* monoclinic HfSnO4 in P2/c, No. 13: r2SCAN average distance from the Sn site to its 6 nearest neighbors 2.072 Å
* monoclinic W2Sn2Te5Se3 in Pm, No. 6: rVV10 average distance from the Sn site to its 6 nearest neighbors 3.002 Å
* Hf2SnS4Se2 in Cm: r²SCAN+D3(BJ) average distance from the Sn site to its 6 nearest neighbors 2.619 Å
* monoclinic Sc4SnO8 in C2/m, No. 12: r2SCAN average distance from the Sn site to its 6 nearest neighbors 2.084 Å
* monoclinic GeSnO4 in P21/c, No. 14: r2SCAN average distance from the Sn site to its 6 nearest neighbors 2.047 Å
* monoclinic HfSn2GeO8 in P2/m, No. 10: HSE06 average distance from the Sn site to its 6 nearest neighbors 2.055 Å